Crystal & Space group & Theory & Result \\
\hline
CaAu$_6$Zn$_4$ & P-6m2, hexagonal & r²SCAN & Fermi-level DOS projected onto Ca 3d orbitals (per eV per Ca atom) 0.58; Fermi-level DOS projected onto Au 5d orbitals (per eV per Au atom) 0.076; Fermi-level DOS projected onto Zn 3d orbitals (per eV per Zn atom) 0.007 \\
MgMn$_2$S$_4$ & I4$_1$/amd, tetragonal & r²SCAN shifted to the HSE06 gap & calculated onset–gap separation (E$_{onset}$ − E$_{gap}$) 0.27 eV; optical absorption edge at 10 μm⁻¹ (direct transitions only) 1.48 eV; direct contribution to the absorption coefficient at 589 nm 13 per μm; ideal solar conversion efficiency of a 0.5 micron thick PV cell without phonon-assisted absorption 24.1 % \\